Compound, Symmetry, Method, Density [g/cm3], Average nearest-neighbor distance [Å], Lattice parameter a [Å], Lattice parameter c [Å], Mean bond length between the Cd site and its 14 nearest neighbours [Å]
HfCd, P4/nmm, DFT (PBEsol), 11.71, 3.032, 3.032, 8.973, 3.256